Simulation summary

## Zn3AuBa2 (Fmmm, No. 69)
r2SCAN meta-GGA results
a-axis lattice constant: 9.203 Å
length of lattice vector b: 9.226 Å
lattice parameter c: 15.89 Å

## Y2RuFe3 (P63/mmc)
r2SCAN meta-GGA results
near-Fermi-level density of states (DOS, window half-width ≈ 0.4 eV): 0.759 states/eV per atom
spin polarisation of the electronic states near the Fermi level: -40.84 %
largest on-site spin moment: 2.528 Bohr magnetons

## MoGeO2 (R-3m, No. 166), (11-20)-oriented surface, 5.6 Å thick
BLYP results
near-Fermi-level density of states (DOS, window half-width ≈ 0.2 eV): 0.287 states/eV per atom

## Pd2Ir7La3 (C2/m, No. 12), platinum on the iridium site (6-fold site), substituted fraction x = 1/21
HSE06 hybrid DFT results
near-Fermi-level density of states (DOS, window half-width ≈ 0.4 eV): 0.534 states/eV per atom

## Al3Co (P6_3/mmc, No. 194)
GGA-PBEsol results
near-Fermi-level density of states (DOS, window half-width ≈ 0.4 eV): 0.231 states/eV per atom

## wolframite-type MgMoO4 (P2/c), Si substituting for O (next to 1 Mg and 2 Mo), 1 in 16
GGA-PBEsol results
remark: doubtful: the cell isn't fully relaxed
total spin magnetic moment of the cell: 0.001 Bohr magnetons
largest on-site spin moment: 0.330 Bohr magnetons

## Au5MgSr (I-4m2, No. 119)
r2SCAN meta-GGA results
computed bandgap: 0.00 eV

## CsMgAgSe2 (C2/m), neutral Ag-on-Mg antisite, 30-atom cell, from the pure elements
LAK results
remark: doubtful: it includes the strain energy of another functional's geometry
formation energy: 3.15 eV